First-principles data

At the r²SCAN+rVV10 level, tetragonal (P4mm) PbZr₀.₅Ti₀.₅O₃(001) sandwiched between short-circuited V(001) electrodes (16 cation planes thick, ending in (Zr,Ti)O2 below and PbO above, ordered alloy, bcc V strained to fit the film, single domain, polarized away from the top interface) (remark: not checked against measurements; the electrode is strained by up to 5.3%; an interface reacted; carriers spilled into the film in r2SCAN+rVV10, so barriers and fields reflect a pinned band edge, not the interface) shows an out-of-plane electric field E_z inside the film (negative if antiparallel to P) of -5.0 MV/cm.

According to LDA on r²SCAN+rVV10 geometries, a shorted parallel-plate capacitor made of (0001)-oriented WZ Ga₀.₆₇Sc₀.₃₃N and (001)-oriented, aluminum-terminated NiAl electrodes (8 cation planes thick, ordered alloy with zigzag chains of the rarer cation, CsCl-type NiAl strained to fit the film, abrupt single-domain model) (remark: not checked against measurements) has an out-of-plane electric field E_z inside the film (negative if antiparallel to P) of 5.1 MV/cm.

According to TASK on r²SCAN+rVV10 geometries, a shorted capacitor of polar (Pca21) Hf0.5Zr0.5O2 (001) between Ti-ended TiN(111) electrodes (8 cation planes thick, ordered alloy, rock-salt TiN strained to fit the film, single domain, polarization counted from cubic fluorite, with Si in place of all the outermost cations at its top interface, polarized away from the top interface) (remark: not checked against measurements; an interface reacted; the film became distorted at an interface) has an out-of-plane electric field E_z inside the film (negative if antiparallel to P) of -7.5 MV/cm.

According to r²SCAN+rVV10, a wurtzite-phase AlN (0001) layer between two grounded Ru (0001) contacts (8 cation planes thick, hcp Ru strained to fit the film, abrupt single-domain model, with 2/3 N added for each outermost cation at its top interface, polarized away from the top interface) (remark: not checked against measurements) has an out-of-plane electric field E_z inside the film (negative if antiparallel to P) of 7.5 MV/cm.

According to RPBE on r²SCAN+rVV10 geometries, a slab of Pca2_1 ZrO₂(111) in contact on both sides with the (111) surface of short-circuited vanadium electrodes (6 cation planes thick, bcc V strained to fit the film, abrupt single-domain model, polarization counted from cubic fluorite) (remark: not checked against measurements; an electrode reconstructed) has an out-of-plane electric field E_z inside the film (negative if antiparallel to P) of 1.0 MV/cm.

According to TASK on r²SCAN+rVV10 geometries, a shorted capacitor of wurtzite AlN (0001) between Pt(111) electrodes (8 cation planes thick, fcc Pt strained to fit the film, single domain, with 1/3 O added for each outermost cation at its top interface, polarized away from the top interface) (remark: not checked against measurements; an electrode reconstructed; an interface reacted) has an out-of-plane electric field E_z inside the film (negative if antiparallel to P) of 0.9 MV/cm.

According to TASK on r²SCAN+rVV10 geometries, a shorted capacitor of wurtzite Al0.67Sc0.33N (0001) between Pt(111) electrodes (8 cation planes thick, ordered alloy with zigzag chains of the rarer cation, fcc Pt strained to fit the film, abrupt single-domain model, with W in place of the metal of the electrode's first plane at its top interface, polarized toward the top interface) (remark: not checked against measurements; an electrode reconstructed) has an out-of-plane electric field E_z inside the film (negative if antiparallel to P) of -2.1 MV/cm.

According to TASK on r²SCAN+rVV10 geometries, tetragonal (P4mm) PbTiO₃(001) sandwiched between short-circuited Al(001) electrodes (16 cation planes thick, ending in TiO2 below and PbO above, fcc Al strained to fit the film, abrupt single-domain model, polarized away from the top interface) (remark: not checked against measurements; an electrode reconstructed; sensitive to the k-mesh; carriers spilled into the film in r2SCAN+rVV10, so barriers and fields reflect a pinned band edge, not the interface) has an out-of-plane electric field E_z inside the film (negative if antiparallel to P) of -2.9 MV/cm.

According to self-consistent HSE06 on r²SCAN+rVV10 geometries, a ferroelectric o-phase (Pca21) ZrO₂ (001) layer between two grounded Pt (111) contacts (8 cation planes thick, fcc Pt strained to fit the film, abrupt single-domain model, polarization counted from cubic fluorite) (remark: not checked against measurements; the electrode is strained by up to 5.3%; an electrode reconstructed; a hybrid is unreliable in the metal) has an out-of-plane electric field E_z inside the film (negative if antiparallel to P) of 2.2 MV/cm.

At the PBEsol on r²SCAN+rVV10 geometries level, a shorted capacitor of polar (Pca21) Hf0.5Zr0.5O2 (111) between Ru(0001) electrodes (6 cation planes thick, ordered alloy, hcp Ru strained to fit the film, abrupt single-domain model, polarization counted from cubic fluorite, with Ta in place of the metal of the electrode's first plane at its top interface, polarized toward the top interface) (remark: not checked against measurements; the film became distorted at an interface) shows an out-of-plane electric field E_z inside the film (negative if antiparallel to P) of -3.3 MV/cm.

At the r²SCAN+rVV10 level, a wurtzite Al₀.₆₇Sc₀.₃₃N(0001) capacitor with short-circuited W(110) electrodes (10 cation planes thick, ordered alloy with zigzag chains of the rarer cation, bcc W strained to fit the film, abrupt single-domain model) (remark: not checked against measurements) shows an out-of-plane electric field E_z inside the film (negative if antiparallel to P) of 2.3 MV/cm.

According to LDA on r²SCAN+rVV10 geometries, a wurtzite Al₀.₆₇Sc₀.₃₃N(0001) capacitor with short-circuited Mo(110) electrodes (8 cation planes thick, ordered alloy with zigzag chains of the rarer cation, bcc Mo strained to fit the film, abrupt single-domain model, with 1 N removed and 1 O added for each outermost cation at its top interface, polarized toward the top interface) (remark: not checked against measurements) has an out-of-plane electric field E_z inside the film (negative if antiparallel to P) of 0.0 MV/cm.